Calculated properties

[HSE] triclinic Co4 Fe1 Ni12 Pt1 (P-1, triclinic) (remark: doubtful: it includes the strain energy of another functional's geometry): ΔE_mix vs. C2/m Co2FeNi6 and C2/m Co2PtNi6 = -1.436 meV/atom